Computed values

Compound  Space group  Case  Method  Remark  Result
WNb2TaS8  R3m, No. 160  -  rVV10  -  density of states within about 0.4 eV of the Fermi level 0.539 states/eV per atom
WMo3Cu2Al10  Cmmm  neutral Mo-on-Al antisite (next to 6 Al, 2 Cu, 2 Mo and 2 W), 32-atom cell, from the pure elements  r²SCAN+SOC  doubtful: it includes the strain energy of another functional's geometry  defect formation energy 2.20 eV
Ga6CuPd5  C2/m, No. 12  neutral Ga vacancy defect (v_{Ga}) (8-fold site), 36-atom cell  r²SCAN+SOC  doubtful: the average over energy may be far from the value at the Fermi level itself, and can even change the other way  density of states within about 0.4 eV of the Fermi level 0.285 states/eV per atom
AgPt3La2Si4  P-4m2, No. 115  neutral Si vacancy defect (v_{Si}) (site 2 of 3), 40-atom cell, from the pure elements  r2SCAN  -  defect formation energy 1.81 eV
rocksaline MoMgN2  -  La replacing Mo (La_{Mo}), 1 in 8  PBEsol  doubtful  net spin moment of the cell 0.435 μB; largest spin moment on one atom 0.085 μB
LuO2  C2/m  -  HSE06  -  lattice constant a 6.771 Å; lattice constant b 3.587 Å; lattice constant c 6.061 Å; density 9.386 g/cm³; mean distance to the nearest neighbour 1.954 Å; mean distance from O to its nearest neighbour 1.826 Å
Sn2AuZr6  P31m, No. 157  neutral Zr vacancy defect (v_{Zr}) (13-fold site), 27-atom cell, from the pure elements  r2SCAN  -  defect formation energy 3.14 eV
PbLi2GeSe4  I-42m, No. 121  (100) slab, 6.8 Å film  WC  doubtful: it includes the strain energy of another functional's geometry  surface energy 0.39 J/m²